Computed values

Compound & Case & Method & Remark & Stable charge with the Fermi level at the VBM of Al0.25Ga0.75N [e] & Stable charge with the Fermi level at the CBM of Al0.25Ga0.75N [e] \\
\hline
Al_Si defect near the interface of SiO2 with the polar faces of Al0.25Ga0.75N & 1.7 Å into a-SiO2 from interface 1, where SiO2 meets the metal-polar (0001) face of Al0.25Ga0.75N, site with 4 bonds to O & HISS & one site in one model; shallow levels aren't counted & 1 & -1 \\
Ga vacancy with added 2 H near the interface of Si3N4 on the polar faces of Al0.25Ga0.75N & in Al0.25Ga0.75N, 3.2 Å from the metal-polar Al0.25Ga0.75N(0001)/Si3N4 interface (no. 1) & HSE06 hybrid DFT & one site in one model; shallow levels aren't counted & 2 & -1 \\